Simulation summary

formula & symmetry & system & theory & remark & electron effective mass m* [m_e] & lab value \\
\hline
GeZrO₄ & P2₁/m, No. 11 & [010] axis strained uniaxially by -2% & GGA-PBEsol & - & 1.24 & - \\
lithium silver chloride (LiAg₃Cl₄) & C2/m, No. 12 & under biaxial strain of +3% in the (001) plane & GGA-PBE & - & 0.31 & - \\
CsCl-type RbI & Pm-3m & - & PBEsol+SOC & - & 0.28 & RbI (Fm-3m): electron mass = 0.72 m_e (polaron mass, low temperature, cyclotron resonance) \\
Al₂PAs & P3m1, No. 156 & under biaxial strain of -3% in the (112̄0) plane & GGA-PBEsol & - & 0.34 & - \\
lead zirconium tin oxide (Pb₃Zr₂SnO₉) & Cm, No. 8 & - & SCAN & - & 0.37 & - \\
barium lanthanum niobium oxide (Ba₂LaNbO₆) & C2/m, No. 12 & under biaxial strain of +1% in the (100) plane & GGA-PBE & - & 0.86 & - \\
AsPN2Cl4 & Cm & +1.5% uniaxial strain along [010] & PBE+D3(BJ) & - & 3.25 & - \\
CuGaHfTiO₆ & R3, No. 146 & - & GGA-PBE & doubtful & 2.70 & - \\
CdSnSiGeO₇ & P1, No. 1 & [010] axis strained uniaxially by -2.4% & r²SCAN & - & 0.32 & - \\
lithium vanadium bismuth oxide (Li₂VBiO₆) & R3, No. 146 & in the unit cell of Li₂NbBiO₆ & r²SCAN+rVV10 & doubtful & 0.76 & - \\
lead hafnium titanium oxide (Pb₂HfTiO₆) & Pmm2, No. 25 & - & GGA-PBE & doubtful & 1.20 & - \\
AlTaO4 & Pbcn & -1% biaxial strain in the (001) plane & DFT-LDA & doubtful & 0.83 & - \\
Mg₂TiSiO₆ & R3, No. 146 & -3% [11̄00] uniaxial strain, lateral dimensions fixed & GGA-PBE & - & 2.32 & - \\
Li₂PbGeS₄ & I4̄, No. 82 & under biaxial strain of -2% in the (001) plane & GGA-PBEsol & - & 0.85 & - \\
AlB₇N₈ & Imm2, No. 44 & - & DFT-LDA & doubtful & 0.70 & - \\
GeSi5N8 & Pm & - & DFT-LDA & - & 0.50 & - \\
Pb₂MgSe₂Te & P3̄m1, No. 164 & +2.4% [0001] uniaxial strain, lateral dimensions fixed & GGA-PBEsol & - & 0.21 & - \\
scandium tantalum vanadium oxide (Sc₂TaVO₈) & I4̄, No. 82 & +3% biaxial (001) strain at constant perpendicular cell length & GGA-PBEsol & doubtful & 3.64 & - \\
magnesium zinc oxide (MgZn₂O₃) & Cmc2₁, No. 36 & [010] axis strained uniaxially by -3% & GGA-PBEsol & - & 0.23 & - \\
AsGa₂BN₄ & Pm, No. 6 & in the unit cell of InGa₂BN₄ & GGA-PBE & - & 0.43 & - \\
Bi₂Sb₂S₃Te₃ & R3m, No. 160 & under biaxial strain of +3% in the (001) plane & r²SCAN+D3(BJ) & - & 0.23 & - \\
GeSi₃O₈ & P3, No. 143 & [0001] axis strained uniaxially by -1.6% & DFT-LDA & - & 1.42 & - \\
LaSO & Cmce, No. 64 & [100] axis strained uniaxially by +0.75% & r²SCAN & - & 0.67 & - \\
MgZn3S4 & Pmm2 & +1% biaxial strain in the (001) plane & DFT-LDA & - & 0.18 & - \\